Calculations on interstitial Ru in BiSbTe3 (P2/m) (an ordered alloy) with DD-RSH-CAM (remark: a lower state may be missing; this method missed its lab check) yield a minimum stable charge state of 0.00 e. Calculations on Ni incorporated on the Ga sublattice in AlGaSb2 (P-4m2) (chemically ordered alloy) with HSE06 (remark: a charge may not be stable; this method missed its lab check) yield a minimum stable charge state of -2 e.